| formula | space group | system | theory | result |
|---|---|---|---|---|
| AsGaPTl | Pmm2 | +1% [001] uniaxial strain | PET-MAD-S 1.6 (machine-learned potential) | strain energy 0.465 meV atom⁻¹; axial stress under uniaxial loading (tensile positive) 0.603 GPa |
| GeMg2O6Sn | R3 | (11-20) plane strained biaxially by +2% | MACE-MPA-0 (machine-learned potential) | strain energy 8.224 meV atom⁻¹; average in-plane stress (σxx + σyy)/2 (tensile > 0) 5.956 GPa |
| LiMg6MnO8 | P4/mmm | -2% biaxial strain in the (100) plane | PET-OMat-S (machine-learned potential) | strain energy 7.063 meV atom⁻¹; average in-plane stress (σxx + σyy)/2 (tensile > 0) -6.244 GPa |
| GaIn2N3 | Cm | -2.4% [001] uniaxial strain | PET-MAD-S 1.6+D3(BJ) (machine-learned potential) | strain energy 4.196 meV atom⁻¹; axial stress under uniaxial loading (tensile positive) -3.938 GPa |